interface-adjacent H interstitial in the Al<sub>2</sub>O<sub>3</sub>/In<sub>0.5</sub>Ga<sub>0.5</sub>As(110) heterostructure, 0.3 Å into the amorphous Al2O3 from interface 2, the lower (110) face of In0.5Ga0.5As against Al2O3, bonded to 1 As at charge +1, bonded to 1 As at charge -1
functional: HSE06
remark: one site in one model; one charge is only metastable; includes a wider rearrangement of the stack; this method missed its lab check
optical (vertical) defect level for charge 0 → -1, referenced to the valence band edge of In<sub>0.5</sub>Ga<sub>0.5</sub>As: 1.37 eV
Franck-Condon relaxation energy in charge state -1 after the vertical transition from 0: 0.42 eV
optical (vertical) defect level for charge -1 → 0, referenced to the valence band edge of In<sub>0.5</sub>Ga<sub>0.5</sub>As: 0.40 eV
Franck-Condon relaxation energy in charge state 0 after the vertical transition from -1: 0.55 eV
ΔQ between the relaxed geometries of charge states 0 and -1: 11.3 amu^½ Å